{"formula": "CsDy₂Cu₃S₅", "sg": "Cmcm", "xc": "r2SCAN shifted to the HSE06 gap", "refractive index na at 589 nm": 2.77, "refractive index at 589 nm for light polarized along b": 2.78, "RI at 589 nm (along c)": 2.86}
{"formula": "NdMnSbO", "sg": "P4/nmm", "xc": "r2SCAN shifted to the HSE06 gap", "no(589 nm)": 3.71, "RI at 589 nm (along c)": 3.68}
{"formula": "C₈H₁₂N₂O₈Zn", "sg": "P2₁/c", "xc": "r2SCAN+rVV10 shifted to the HSE06 gap", "refractive index approximately perpendicular to (001) at a wavelength of 589 nm": 1.56, "refractive index at 589 nm for light polarized along b": 1.86, "n (λ = 589 nm, E at 9° to a)": 1.89}
{"formula": "K₃Ag₃P₂", "sg": "R3̄m", "xc": "r2SCAN+rVV10 shifted to the HSE06 gap", "no(589 nm)": 3.63, "RI at 589 nm (along c)": 2.96}
{"formula": "manganese(III) hydrogen diphosphate", "sg": "P2₁/c", "xc": "r2SCAN+U shifted to the HSE06 gap", "n (λ = 589 nm, E at 34° to a)": 1.67, "refractive index at 589 nm for light polarized along b": 1.72, "index of refraction at 589 nm for light polarized 11° from the c-axis": 1.80}
{"formula": "Ce₂(CN₂)NCl", "sg": "Cmmm", "xc": "r2SCAN shifted to the HSE06 gap", "refractive index na at 589 nm": 2.80, "refractive index at 589 nm for light polarized along b": 2.94, "RI at 589 nm (along c)": 2.78}
{"formula": "RbTl₂PaF₈", "sg": "I4̄m2", "xc": "r2SCAN shifted to the HSE06 gap", "no(589 nm)": 1.70, "RI at 589 nm (along c)": 1.69}
{"formula": "RbAu(SO₄)₂", "sg": "P1̄", "xc": "r2SCAN shifted to the HSE06 gap", "index of refraction at 589 nm along a principal axis tilted 47° from b": 1.61, "n (λ = 589 nm, E at 40° to a)": 2.01, "index of refraction at 589 nm for light polarized 40° from the c-axis": 2.05}
{"formula": "Na₃AlF₇", "sg": "P1̄", "xc": "r2SCAN shifted to the HSE06 gap", "index of refraction at 589 nm along a principal axis tilted 28° from b": 1.35, "n (λ = 589 nm, E at 31° to a)": 1.35, "index of refraction at 589 nm for light polarized 32° from the c-axis": 1.96}
{"formula": "Rb5AgO2(CO3)", "sg": "Pmm2", "xc": "r2SCAN+rVV10 shifted to the HSE06 gap", "refractive index na at 589 nm": 1.63, "refractive index at 589 nm for light polarized along b": 1.77, "RI at 589 nm (along c)": 1.68}
{"formula": "LiUI₄", "sg": "C2/m", "xc": "r2SCAN+rVV10 shifted to the HSE06 gap", "index of refraction at 589 nm for light polarized 39° from the c-axis": 2.16, "n (λ = 589 nm, E at 29° to a)": 2.21, "refractive index at 589 nm for light polarized along b": 2.50}
{"formula": "Rb2Li2RhO4", "sg": "C2/m", "xc": "r2SCAN shifted to the HSE06 gap", "index of refraction at 589 nm along a principal axis tilted 13° from b": 1.54, "index of refraction at 589 nm for light polarized 7° from the c-axis": 1.98, "n (λ = 589 nm, E at 23° to a)": 2.37}